Calculated properties

crystal, case, functional, remark, "ΔΦe, positive for increasing effective work function [eV]"
F on O's site in a stack of amorphous HfO2 between Ru(0001) electrodes, "within the amorphous HfO2 layer, d = 4.0 Å from the electrode's outermost plane, interface 1, 3 Hf neighbours, 10.5×10¹³ cm^-2", r2SCAN, one site in one model; the defect moves or rebonds away from this site; only its sign was checked against measurements, -0.06